Calculated properties

bond scission in a free ReO(NH2) molecule to form ReO and NH2 was studied in ωB97M-V//ωB97X-D3(BJ) (remark: not checked against measurements; a ground state's spin is unsure; lacks the spin-orbit correction), where its bond cleavage energy at 0 K equals 4.21 eV.
Within PBE0-D3(BJ)//ωB97X-D3(BJ), the gas-phase dissociation ZnMePh → ZnMe + Ph (remark: not checked against measurements) is found to have a bond cleavage energy at 0 K of 3.40 eV.
bond scission in a free W(CO)2(NH3) molecule to form W(CO)2 and NH3 was studied in B2GP-PLYP-D3(BJ)//ωB97X-D3(BJ) (remark: not checked against measurements), where its bond cleavage energy at 0 K equals 1.55 eV.
Within CCSD(T)//ωB97X-D3(BJ), the gas-phase dissociation Zn(iPr)2 → Zn(iPr) + iPr (remark: not checked against measurements) is found to have a bond cleavage energy at 0 K of 2.69 eV.
Within PBE0-D3(BJ)//ωB97X-D3(BJ), the gas-phase dissociation Sn(allyl)Cl3 → SnCl3 + allyl (remark: not checked against measurements) is found to have a bond cleavage energy at 0 K of 2.11 eV.
the gas-phase dissociation AlH(nBu) → Al(nBu) + H was studied in CCSD(T)//ωB97X-D3(BJ) (remark: not checked against measurements), where its bond cleavage energy at 0 K equals 1.99 eV.
Within CCSD(T)//ωB97X-D3(BJ), the dissociation of RuO2F2 into RuO2F and F in the gas phase (remark: not checked against measurements; some of this molecule's thresholds have a large triples correction) is found to have a bond cleavage energy at 0 K of 3.06 eV.
Within r2SCAN-D4//ωB97X-D3(BJ), the gas-phase dissociation CF3CH2I → CF3 + CH2I (parent molecule: 1,1,1-trifluoro-2-iodoethane) (remark: not checked against measurements) is found to have a bond cleavage energy at 0 K of 3.74 eV.
the dissociation of ZrO2 into ZrO and O in the gas phase was studied in ωB97M-V//ωB97X-D3(BJ) (remark: not checked against measurements; a ground state's spin is unsure; spin-contaminated), where its bond cleavage energy at 0 K equals 6.39 eV.
Within PBE0-D3(BJ)//ωB97X-D3(BJ), the gas-phase dissociation SnMe2I2 → SnMe2I + I (remark: not checked against measurements) is found to have a bond cleavage energy at 0 K of 2.82 eV.
Within r2SCAN-D4//ωB97X-D3(BJ), the gas-phase dissociation Si(O)MeF → Si(O)Me + F (remark: not checked against measurements) is found to have a bond cleavage energy at 0 K of 6.29 eV.
the gas-phase dissociation HfCp2(NH2) → HfCp2 + NH2 was studied in PBE0-D3(BJ)//ωB97X-D3(BJ) (remark: not checked against measurements; a ground state's spin is unsure), where its bond cleavage energy at 0 K equals 4.43 eV.
the gas-phase dissociation RhCl(OH) → Rh(OH) + Cl was studied in B2GP-PLYP-D3(BJ)//ωB97X-D3(BJ) (remark: not checked against measurements), where its bond cleavage energy at 0 K equals 3.46 eV.
bond scission in a free Te(CF3)Cl molecule to form TeCl and CF3 was studied in PBE0-D3(BJ)//ωB97X-D3(BJ) (remark: not checked against measurements), where its bond cleavage energy at 0 K equals 1.98 eV.
Within ωB97M-V//ωB97X-D3(BJ), the gas-phase dissociation SiH3(NsBu2) → SiH3 + NsBu2 (remark: not checked against measurements) is found to have a bond cleavage energy at 0 K of 3.75 eV.
the gas-phase dissociation Fe(O2CH)2 → Fe(O2CH) + O2CH was studied in ωB97M-V//ωB97X-D3(BJ) (remark: not checked against measurements; a ground state's spin is unsure), where its bond cleavage energy at 0 K equals 5.13 eV.
the gas-phase dissociation GeMe3I → GeMe2I + CH3 was studied in PBE0-D3(BJ)//ωB97X-D3(BJ) (remark: not checked against measurements), where its bond cleavage energy at 0 K equals 3.24 eV.
Within PBE0-D3(BJ)//ωB97X-D3(BJ), the gas-phase dissociation SiCl4(PMe3) → SiCl4 + PMe3 (remark: not checked against measurements) is found to have a bond cleavage energy at 0 K of 0.34 eV.
the gas-phase dissociation BMe2(NEtMe) → BMe(NEtMe) + CH3 was studied in PBE0-D3(BJ)//ωB97X-D3(BJ) (remark: not checked against measurements), where its bond cleavage energy at 0 K equals 4.20 eV.
the gas-phase dissociation MoCpCl2 → MoCl2 + Cp was studied in r2SCAN-D4//ωB97X-D3(BJ) (remark: not checked against measurements), where its bond cleavage energy at 0 K equals 3.67 eV.
Within ωB97M-V//ωB97X-D3(BJ), the dissociation of SbClBr2 into SbBr2 and Cl in the gas phase (remark: not checked against measurements) is found to have a bond cleavage energy at 0 K of 3.27 eV.
Within ωB97M-V//ωB97X-D3(BJ), the gas-phase dissociation CuCp(NH3) → Cu(NH3) + Cp (remark: not checked against measurements) is found to have a bond cleavage energy at 0 K of 3.27 eV.
the dissociation of BHF into BF and H in the gas phase was studied in PBE0-D3(BJ)//ωB97X-D3(BJ) (remark: not checked against measurements), where its bond cleavage energy at 0 K equals 2.24 eV.
the dissociation of WF3(NH2) into WF2(NH2) and F in the gas phase was studied in PBE0-D3(BJ)//ωB97X-D3(BJ) (remark: not checked against measurements; a ground state's spin is unsure), where its bond cleavage energy at 0 K equals 5.06 eV.
Within CCSD(T)//ωB97X-D3(BJ), the gas-phase dissociation Al(nPr)Cl2 → Al(nPr)Cl + Cl (remark: not checked against measurements) is found to have a bond cleavage energy at 0 K of 5.10 eV.
the gas-phase dissociation Cl2 → Cl + Cl (parent molecule: chlorine) was studied in ωB97M-V//ωB97X-D3(BJ) (remark: not checked against measurements), where its bond cleavage energy at 0 K equals 2.50 eV.
the gas-phase dissociation AlH(OH) → Al(OH) + H was studied in B2GP-PLYP-D3(BJ)//ωB97X-D3(BJ) (remark: not checked against measurements), where its bond cleavage energy at 0 K equals 1.45 eV.
Within PBE0-D3(BJ)//ωB97X-D3(BJ), the dissociation of SbOF2 into SbF2 and O in the gas phase (remark: not checked against measurements) is found to have a bond cleavage energy at 0 K of 3.14 eV.
the gas-phase dissociation Zr(vinyl)(OMe)3 → Zr(vinyl)(OMe)2 + OCH3 was studied in PBE0-D3(BJ)//ωB97X-D3(BJ) (remark: not checked against measurements), where its bond cleavage energy at 0 K equals 4.73 eV.
the gas-phase dissociation MoCp(OMe)2 → Mo(OMe)2 + Cp was studied in r2SCAN-D4//ωB97X-D3(BJ) (remark: not checked against measurements; a ground state's spin is unsure), where its bond cleavage energy at 0 K equals 3.81 eV.
the dissociation of TeO2Cl into TeOCl and O in the gas phase was studied in r2SCAN-D4//ωB97X-D3(BJ) (remark: not checked against measurements), where its bond cleavage energy at 0 K equals 2.54 eV.
the dissociation of SnHF2 into SnF2 and H in the gas phase was studied in CCSD(T)//ωB97X-D3(BJ) (remark: not checked against measurements), where its bond cleavage energy at 0 K equals 0.78 eV.